Calculated properties

We ran r²SCAN on MgCdGa2Al2O8 (space group Imm2) (+2% uniaxial strain along [100], other dimensions held) and found that its electron band mass is 0.30 m₀.
When Pb3Sn2TiO9 (space group Pm) (+1.6% biaxial strain in the (001) plane, other dimensions held) is calculated with PBEsol, the electron band mass is 0.45 m₀.
When ordered Hf0.25Zr0.75O2 (space group Amm2) (+1% biaxial strain in the (010) plane, other dimensions held) is calculated with PBEsol, the electron band mass is 0.81 m₀.
When NaOTl (space group P63mc) (-0.5% biaxial strain in the (0001) plane) is calculated with WC, the electron band mass is 0.26 m₀.
We ran PBE on CaPbF4 (space group R-3m) and found that its electron band mass is 0.58 m₀.
When SnGe3O4 (space group Pm) is calculated with LDA, the electron band mass is 0.61 m₀.
When ordered W0.5Mo0.5S2 (space group Pm) (+2.25% biaxial strain in the (001) plane, other dimensions held) is calculated with r²SCAN, the electron band mass is 0.54 m₀.
When La4LuSc3O12 (space group P-1) (-1% uniaxial strain along [001]) is calculated with PBEsol, the electron band mass is 1.33 m₀.
We ran LAK on rock-salt NaBr (space group Fm-3m) (-2.4% biaxial strain in the (001) plane) and found that its electron band mass is 0.33 m₀.
When Ca2AuN (space group Fm-3m) is calculated with AM05 (remark: doubtful: the gap is so narrow that the bands may be inverted), the electron band mass is 0.15 m₀.
When CdHg5S6 (space group P1) is calculated with GLLB-SC, the electron band mass is 0.46 m₀.
When MgSiO3 (space group Cm) is calculated with PBEsol, the electron band mass is 0.39 m₀.
When 21R-SiC (space group R3m) (-0.75% uniaxial strain along [0001]) is calculated with GFN1-xTB (tight binding), the electron band mass is 0.57 m₀. Measurements on unstrained SiC (6H, P63mc) find an electron mass of 0.69 m_e.
We ran GLLB-SC on SiGeSeS3 (space group P1) and found that its electron band mass is 0.75 m₀.
When ordered GaP0.75As0.25 (space group Cm) (+3% uniaxial strain along [010]) is calculated with revPBE+D3(BJ), the electron band mass is 0.10 m₀.
We ran PBE on Cd4HgS6Zn (space group Cm) and found that its electron band mass is 0.10 m₀.
When Al4SSeTe2 (space group P3m1) is calculated with r2SCAN+D3(BJ)-ATM+SOC, the electron band mass is 0.64 m₀.
We ran vdW-DF-C09 on ordered Hf0.75Ti0.25S2 (space group P-4m2) (on the lattice of Hf3ZrS8) and found that its electron band mass is 0.20 m₀.
When AuKS3Zr (space group Cmcm) is calculated with LAK (remark: doubtful), the electron band mass is 0.86 m₀.
When mullite-type Al4Bi2O9 (-1% biaxial strain in the (001) plane) is calculated with PBE, the electron band mass is 0.57 m₀.
We ran LDA on Cd2MnTe3 (space group Cm) (+3% uniaxial strain along [010]) and found that its electron band mass is 0.12 m₀.
We ran PBE on RbCuMnS2 (space group I-4m2) (-1.5% biaxial strain in the (001) plane) and found that its electron band mass is 1.70 m₀.
When CdMg2O4Zn (space group P-4m2) (-1% uniaxial strain along [110]) is calculated with PBE+D3, the electron band mass is 0.25 m₀.
We ran revPBE on ordered In0.5Ga0.5N (space group P3m1) (-0.5% uniaxial strain along [0001]) and found that its electron band mass is 0.06 m₀.